We ran r²SCAN on the 18 Ga atoms in amorphous In-Ga oxide (In:Ga = 3:1) (defect-free, quenched sample 1) (remark: such values missed their lab check; a learned potential made the glass) and found that its ⁷¹Ga C_Q magnitude averaged over all sites is 17.5 MHz, its mean absolute ⁷¹Ga quadrupolar coupling constant C_Q over the 8 sites coordinated by 4 O atoms is 20.5 MHz and its mean absolute ⁷¹Ga quadrupolar coupling constant C_Q over the 10 sites coordinated by 5 O atoms is 15.1 MHz.
When the 21 Ga atoms in non-crystalline In–Ga–Zn oxide with [In]:[Ga]:[Zn] = 1:3:6 (melt-quench model no. 3, without defects) is calculated with r²SCAN with semicore states (remark: such values missed their lab check; a learned potential made the glass), the ⁷¹Ga C_Q magnitude averaged over all sites is 15.6 MHz and the mean absolute ⁷¹Ga quadrupolar coupling constant C_Q over the 19 sites coordinated by 4 O atoms is 16.6 MHz.